First-principles data

compound; symmetry; functional; result
VPt5Ge; P4/mmm, no. 123; DFT (r2SCAN); "mean Bader charge (V) 1.46 e; mean Bader charge (Pt) -0.45 e; mean Bader charge (Ge) 0.77 e"
Zn2Cr3O8; P-1; r²SCAN+U; "mean Bader charge (Zn) 1.39 e; mean Bader charge (Cr) 2.06 e; mean Bader charge (O) -1.12 e"